Task: estimate the DFT (LDA) result for the indium gallium aluminum nitride InGa3Al2N6 in No. 146 (remark: doubtful: it includes the strain energy of another functional's geometry).
Answer: formation enthalpy -1.01 eV/atom

Q: What does PBE+U give for the gadolinium iridium carbide GdIrC4 in No. 55?
A: The largest atomic spin magnetic moment is 6.890 Bohr magnetons.

Task: estimate the revPBE result for CoFe3 in P4/mmm.
Answer: computed Eg 0.00 eV

Q: What does DFT-PBEsol give for TiVSi2 in Cmmm (remark: doubtful: it includes the strain energy of another functional's geometry)?
A: The formation enthalpy is -0.48 eV/atom.